DFT results

formula  symmetry  system  theory  remark  result
ordered Si₀.₅Ge₀.₅  C2/m  N at the Ge position, under -1% of biaxial strain in the (11-20) plane ({110} on the underlying cubic axes), 25% N  DFT (PBE)  -  computed highest occupied to lowest unoccupied eigenvalue gap 0.000 eV
WMoS2Se2  P-6m2  F substituting for S, 1 in 8  HSE06+D3(BJ)-ATM  doubtful: the step to a band edge, which was taken from another method's bands, may not hold here  computed highest occupied to lowest unoccupied eigenvalue gap 0.000 eV
Sn2Si5Ge7  Imm2  -  r2SCAN+rVV10  -  computed highest occupied to lowest unoccupied eigenvalue gap 0.162 eV
Ge₂BiSb₃Te₈  P1  B at the Ge position (site 2 of 2), 1 in 4  DFT (PBE)  -  computed highest occupied to lowest unoccupied eigenvalue gap 0.000 eV
Cu₈Ca₃  Im3̄m  Cd at the Cu position (6-fold site), 6.25% Cd  DFT (LDA)  -  computed highest occupied to lowest unoccupied eigenvalue gap 0.000 eV
CoSb₃ (cobalt triantimonide)  Im3̄  neutral vacancy on the Sb sublattice, 32-atom cell  DFT (r2SCAN)  doubtful: the moment doesn't fit the electron count, so bands are partly filled on this k-mesh  computed highest occupied to lowest unoccupied eigenvalue gap 0.000 eV
AlInSe₃  R3c  neutral vacancy on the In sublattice, 30-atom cell  DFT (PBEsol)  -  computed highest occupied to lowest unoccupied eigenvalue gap 0.000 eV
TiZrBa₂O₆  Fm3̄m  N at the O position, 8.33% N  hybrid DFT (HSE06)  -  computed highest occupied to lowest unoccupied eigenvalue gap 0.913 eV; M_tot per cell 1 μB; maximum spin magnetic moment on a single atom 0.549 μB
Ga2SbAs  P3m1  neutral As vacancy (site 2 of 3), 36-atom cell  DFT (PBE)  -  computed highest occupied to lowest unoccupied eigenvalue gap 0.000 eV
HgCd₂Te₃  Pm  Zn at the Cd position (site 4 of 4), 1 in 8  rev-vdW-DF2  -  computed highest occupied to lowest unoccupied eigenvalue gap 0.020 eV
HfSTe  -  neutral vacancy on the Hf sublattice in a sheet, 36-atom cell  DFT (PBE)  -  computed highest occupied to lowest unoccupied eigenvalue gap 0.190 eV; computed max. energy gap near EF 0.204 eV
InSc₂YN₄  R3̄m  C at the N position (next to 3 In and 3 Sc), 25% C  DFT (PBEsol)  -  computed highest occupied to lowest unoccupied eigenvalue gap 0.000 eV
ordered InAs₀.₇₅P₀.₂₅  P4̄3m  Si at the P position, 1 in 4  DFT (PBE)  -  computed highest occupied to lowest unoccupied eigenvalue gap 0.000 eV
Ge₄Si₃  R3m  neutral vacancy on the Ge sublattice (site 1 of 8), 42-atom cell  rev-vdW-DF2  -  computed highest occupied to lowest unoccupied eigenvalue gap 0.000 eV
Ge₅Si₂  P1̄  neutral vacancy on the Si sublattice (next to 3 Ge and 1 Si), 28-atom cell  DFT (PBEsol)  -  computed highest occupied to lowest unoccupied eigenvalue gap 0.000 eV
In6As5Sb  Pm  neutral In vacancy (site 3 of 6), 24-atom cell  BLYP+D3  -  computed highest occupied to lowest unoccupied eigenvalue gap 0.000 eV